First-principles data

With TASK, we obtain for interstitial oxygen near the interface between amorphous Al2O3 and the underlying amorphous InGaZnO4 (InGaZnO4 (amorphous), 3.0 Å in from interface 2, first coordination shell 1 In + 1 O + 1 Zn at defect charge 0 vs. 1 Al + 2 In + 1 Zn at -2) (remark: one site in one model; a metastable level in HSE06; the glass itself may hold the carrier; not converged with the cell's size; its depth differs with its charge; the same calculation in HSE06 missed its lab check) a trap energy ET − EV for the 0/-1 transition, with respect to the a-InGaZnO4 valence band of 0.28 eV.